The band of the Si-O stretch of OH bonded to Si (the lower in wavenumber of 2 such; one mode per cell) at the reacting site after the step Zn-O-H* + HfCl4 → Zn-O-HfCl3* + HCl (earlier: ZnMe2 binds at O-H and loses Me as CH4, then H2O replaces the grafted group's Me with OH, releasing CH4) on SiO2(101) (α-cristobalite, 4.9 single silanols/nm²) (1.6 nm² cell) was studied in PBEsol (remark: the product may have lower forms), where its mean length of the stretching bonds equals 1.652 Å.